When a Pca2_1 ZrO2 (111) slab in vacuum (5 cation layers) (polar axis c, with 1 × (OH⁻ added on the positive face and H⁺ added on the negative face) per 46 Å² cell) is calculated with PBEsol on r2SCAN+rVV10 geometries (remark: not checked against measurements), the surface energy (mean of both faces, relative to the crystal and free H2O at 0 K) is 0.9 J/m2, the energy relative to the bulk monoclinic (P21/c) phase and free H2O at 0 K is 318.3 meV per cation, the energy of the crystal that it was cut from relative to the bulk monoclinic (P21/c) phase is 52.3 meV per cation and the energy change from the bare film (per pair of charges put on the faces, taking up H2O, negative if favorable) is -2.055 eV.